Computed values

In2O3 (amorphous), In atom (bonded to 5 O at 2.06 to 2.26 Å), defect-free, melt-quenched sample 5 / HSE06 on r2SCAN geometries (remark: such values missed their lab check, which had only other elements; a learned potential made the glass) / ¹¹⁵In quadrupolar coupling constant C_Q: 131 MHz
a-InGaO (In:Ga = 1:2), In atom (bonded to 5 O at 2.05 to 2.19 Å), defect-free, melt-quenched sample 4 / r²SCAN (remark: such values missed their lab check, which had only other elements; a learned potential made the glass) / ¹¹⁵In quadrupolar coupling constant C_Q: 168 MHz / EFG asymmetry parameter η: 0.33
a-InZnO (In:Zn = 5:1), In atom (bonded to 6 O at 2.09 to 2.43 Å), defect-free, melt-quenched sample 4 / HSE06 on r2SCAN geometries (remark: such values missed their lab check, which had only other elements; a learned potential made the glass) / ¹¹⁵In quadrupolar coupling constant C_Q: 103 MHz
amorphous phase of In-Ga-Zn-O with 1:1:2 cation stoichiometry, In atom (bonded to 5 O; to 6 O without the defect; 3.72 Å from the defect) at interstitial H (charge -1; as H on metal; nearest metals Zn at 1.6 Å, In at 1.9 Å, Ga at 2.5 Å, Ga at 3.0 Å and Ga at 3.4 Å) / LAK on r2SCAN geometries (remark: such values missed their lab check, which had only other elements; a learned potential made the glass; usually not the lowest form at this charge; includes a lasting rearrangement of the glass) / ¹¹⁵In quadrupolar coupling constant C_Q: -234 MHz